Simulation summary

Task: estimate the PBEsol result for a (110)-oriented zircon-type hafnium(IV) silicate surface (11.6 Å thick film).
Answer: surface energy 1.38 J/m²

Task: estimate the PET-OMat-S (machine-learned potential) result for a (11-20)-oriented B2AsSb surface (R3m, No. 160) (5.3 Å thick film).
Answer: surface energy 1.19 J/m²

In the lab, GaAs (zinc-blende, F-43m) shows a surface energy of 0.86 J/m² ((110) face).
Task: estimate the PBE result for a (11-20) slab of GaAs (gallium monoarsenide) (P63/mmc, No. 194) (3.8 Å thick film).
Answer: surface energy 0.17 J/m²

Task: estimate the LDA result for a (100)-oriented ordered GeS0.75Se1.25 surface (C2, No. 5) (15.3 Å thick film).
Answer: computed smallest direct gap 1.297 eV

Q: What does PBE give for LaAgO2 (P63/mmc)?
A: The volume is 19.7 Å³ per atom.

Q: What does PBEsol give for a (001)-oriented rutile hafnium(IV) oxide surface (8.0 Å thick film)?
A: The mean distance to the nearest neighbour is 1.993 Å, the distance between the film's outermost nuclei is 6.372 Å and the shortest distance between two atoms is 1.938 Å.

Task: estimate the r2SCAN result for Al2MnCu (P4/mmm, No. 123).
Answer: net magnetic moment 0.66 μB per atom

Task: estimate the r2SCAN result for a neutral Se vacancy (next to 4 Cd) in MgCd4Se3Te2 (Cm) (30-atom cell, from the pure elements).
Answer: formation energy 3.04 eV

Task: estimate the LDA result for a sheet of TaPtAs2Br2 (Pm) (2 layers) (remark: doubtful).
Answer: work function 5.19 eV

Q: What does optB86b-vdW give for delta-MoN (P63mc)?
A: The density of states within about 0.4 eV of the Fermi level is 0.391 states/eV per atom.

Q: What does rSCAN give for Co on the Rh site (Co_Rh) in YRh2Si2 (I4/mmm, No. 139) (sublattice concentration 1/10)?
A: The density of states within about 0.4 eV of the Fermi level is 0.425 states/eV per atom.

Task: estimate the PBE result for RbAlHf2S5O (Cm, No. 8).
Answer: lattice constant a 10.24 Å, lattice constant b 9.159 Å and lattice constant c 4.952 Å

Q: What does HSE06 give for ordered Hf0.25Zr0.5Ti0.25O2 (Amm2, No. 38) (remark: doubtful: it includes the strain energy of another functional's geometry)?
A: The energy of mixing from HfZr3O8 and HfTi3O8 in the Amm2 structure is 38.08 meV/atom.

Q: What does r2SCAN give for a (001)-oriented Ni3Sn4 surface (C2/m, No. 12) (15.3 Å thick film) (remark: doubtful: it includes the strain energy of another functional's geometry)?
A: The surface energy is 0.99 J/m².

Q: What does SevenNet-0 (machine-learned potential) give for a (10-10)-oriented 4H-carborundum surface (slab thickness 10.7 Å, H-passivated)?
A: The surface energy relative to the bulk and H2 molecules is -0.163 J/m².

As measured, In2O3 (Ia-3) has an electron affinity of 4.5 eV.
Q: What does PBE give for the (0001) surface of corundum-type In2O3 (R-3c) (9.7 Å film)?
A: The electron affinity is 5.04 eV.